DFT results

B2GP-PLYP-D3(BJ)//ωB97X-D3(BJ) predicts that the gas-phase dissociative ionization e⁻ + 1,3-C4H6 → C2H3⁺ + C2H3 + 2 e⁻ (parent molecule: 1,3-butadiene) (remark: this method's mean absolute error is over its lab check's limit) has a reaction threshold energy from thermochemistry at 0 K of 13.50 eV.
a collision-limit estimate on r2SCAN-D4//PBE0-D3(BJ) gives the gas-phase reaction HfF3Cl → HfF3 + Cl (remark: not checked against measurements) a log10 of an upper bound on the high-pressure rate constant in s⁻¹ at 200 °C of -39.6, a log10 of an upper bound on the high-pressure rate constant in s⁻¹ at 300 °C of -29.9 and a log10 of an upper bound on the high-pressure rate constant in s⁻¹ at 400 °C of -23.0.